DFT results

Formula, Space group, System, Method, Remark, Result
Zn at the Σ5 (001) twist grain boundary in bcc Mo, -, one solute atom per 0.99 nm², r²SCAN, not checked against measurements, "free surface segregation energy E_seg (bulk Mo substitutional reference, as-cleaved solute site, exothermic negative) -1.58 eV"
"AlEt3 adsorbed on bare TiN(111), ending in Ti", -, "not dissociated, surface concentration 1.08E14 cm-2", r²SCAN+rVV10, "the program warned about an electronic state; the slab's magnetism is unchecked; the slab's magnetism is probably much exaggerated; at best metastable, as a reacted form is lower in r2SCAN+rVV10", sum of the net atomic Bader charges over the adsorbate -2.09 e; work function change upon adsorption -0.66 eV; adsorbate spin magnetic moment from Hirshfeld partitioning (absolute value) 0.17 μB
system of two uncharged Ga atoms in free space, -, for the lowest-energy unrestricted determinant found, scalar-relativistic r²SCAN, -, spin-squared expectation value ⟨S²⟩ at 0.25 Å 0.00; spin-squared expectation value ⟨S²⟩ at 0.3 Å 0.00; spin-squared expectation value ⟨S²⟩ at 0.35 Å 2.00; spin-squared expectation value ⟨S²⟩ at 0.4 Å 2.00; spin-squared expectation value ⟨S²⟩ at 0.45 Å 2.00; spin-squared expectation value ⟨S²⟩ at 0.5 Å 0.00
[Zr(C₃H₄O₃)(OH)₂(H₂O)₃]⁰(aq), -, "distorted pentagonal bipyramidal, singlet, ligand bound by 1 alcohol O and 1 carboxyl O; ligand, in any protonation state: L-lactate", ωB97M-V/SMD//B3LYP-D4 with no outer waters, -, ε_HOMO -9.604 eV; ε_LUMO (orbital may be diffuse) 0.583 eV; continuum solvation energy -227.0 kJ/mol; total dipole moment 16.79 D
silicon nitride wet-etch step in which aqueous H₃O⁺ breaks the Si-N bond of the model cluster Si(NH₂)₂(OH)-NHSiH₃ by acid hydrolysis, -, "associative pathway, 3 additional explicit waters, etchant concentration 1 mol/L", ωB97M-V/C-PCM//B3LYP-D4, "this method missed its lab check; probably overstates the barrier, as another protonated group would leave first; ωB97M-V's Si-N barriers are far below those from measured etch rates", "free energy of activation ΔG_act (25 °C, max. rise from reactants or any prior minimum) 56.4 kJ/mol; log10 of the per-bond transition state theory rate in s⁻¹ at 25 °C in 1 M etchant 2.9"
isolated neutral Kr–Ru atom pair, -, "lowest potential curve found, separated-atom asymptote set to zero", scalar-relativistic LDA, not checked against measurements, potential energy of interaction with the atoms 0.8 Å apart 472.4 eV; potential energy of interaction with the atoms 0.9 Å apart 296.5 eV; potential energy of interaction with the atoms 1 Å apart 185.8 eV; potential energy of interaction with the atoms 1.1 Å apart 117.0 eV; potential energy of interaction with the atoms 1.2 Å apart 74.08 eV; potential energy of interaction with the atoms 1.3 Å apart 47.37 eV
bare AlN(10-10), -, "surface Al atom (bonded to 3 N, and to F of the adsorbate; 0.1 Å above the adsorbate-free surface's top heavy atom) beside reacted HF (split into F (on Al) and H (on N)), coverage 1.08 per nm²", PBEsol ΔSCF on r²SCAN+rVV10 geometries, "its lab check passed, but had no case like this; its calibration, in a metal, may not carry over; other products may be lower", Al 2p3/2 XPS binding energy referred to the vacuum level of the surface before adsorption and calibrated to a single measured peak 78.09 eV
clean (111) surface of copper, -, "bis(ethylcyclopentadienyl)ruthenium adsorbed on a full inhibitor layer of acetylacetone (enol) (bound by Hacac → C5H7O2* + ½ H2; 2.7 per nm²), less one molecule per cell,, A = 1.48 nm² per cell", transition-state theory on rev-vdW-DF2//r²SCAN+rVV10, "not checked against measurements; the inhibitors move aside, over an unknown barrier; with estimated vibrations", Arrhenius activation energy of molecular desorption at 250 °C 0.67 eV; log10 of the rate constant for non-dissociative desorption in s⁻¹ at 150 °C 10.3; log10 of the rate constant for non-dissociative desorption in s⁻¹ at 250 °C 11.8; log10 of the rate constant for non-dissociative desorption in s⁻¹ at 350 °C 12.8
W(C₂H₅)Cl₄ adsorbed on the W(110) surface, -, -, optB88-vdW//rev-vdW-DF2, "the same calculation in rev-vdW-DF2 missed its lab check; some starts fell apart, so it may be short-lived", "formation energy taking W(s), CH₄(g), HCl(g) and H₂(g) as the reference states -4.45 eV"
the reaction IrCl2* → IrCl* + Cl* on Al/Ir-terminated IrAl(110), -, -, optB88-vdW//rev-vdW-DF2, "the same calculation in rev-vdW-DF2 missed its lab check; only an estimate, as no saddle converged", activation energy from the adsorbed reactant 0.29 eV
bare monoclinic HfO2(-111), -, "reaction Hf* + SnCl4(g) → [1 Sn in Hf's place]* + HfCl4(g) at a top Hf atom (originally bonded to 6 O), 1.31 nm² cell", ωB97M-V//r²SCAN+rVV10, not checked against measurements, ΔE_conv 2.02 eV
gaseous ZnBr2, -, -, PBE0-D3(BJ), -, "Zn-Br bond distance, center to ligand 2.203 Å; IAO net atomic charge on the central zinc atom 1.27 e; q(Zn) of the central atom from Bader analysis 0.97 e"
cobalt disilicide, Fm-3m, Co-site Mn (Mn_Co), optB86b-vdW on r²SCAN geometries, not checked against measurements, "E_sol(Mn), μ_Mn = E_bulk(Mn), μ_Co = E_bulk(Co) 1.38 eV"
gas-phase reaction Ga(hfac)3 + H2O → Ga(OH)(hfac)2 + Hhfac, -, hfac: hexafluoroacetylacetonato, r²SCAN-D4//PBE0-D3(BJ), not checked against measurements; the saddle lies below the separated products; the barrier from the reactants' complex may be much higher, "apparent enthalpy barrier of the single step at 298 K, relative to infinitely separated reactants 66.1 kJ/mol"
"4H-SiC:Ga (P63mc, 0.781% of Si sites, [Ga] = 3.8×10²⁰ cm⁻³)", -, "periodic array of neutral dopants, site beside 4 C (hexagonal), at the undoped r2SCAN lattice, site symmetry 3m", r²SCAN, "not checked against measurements; another form is close in energy, and other methods may prefer it", "SOC-induced change in E_VBM − E_F (undoped host, rigid-band approximation, same hole concentration) 0.004 eV"
low-density a-InGaZnO₄ model with ρ = 5.53 g·cm⁻³, -, "O atom (bonded to 3 In and 1 Zn; 3.23 Å from the defect) at an O vacancy (charge 0; the missing O was bonded to 2 In and 1 Zn; nearest metals In at 1.6 Å, In at 1.9 Å, Zn at 3.4 Å, Zn at 3.4 Å and Zn at 3.5 Å)", r²SCAN, such values missed their lab check; a learned potential made the glass, oxygen-17 quadrupolar coupling C_Q -1.44 MHz; quadrupole asymmetry parameter η 0.45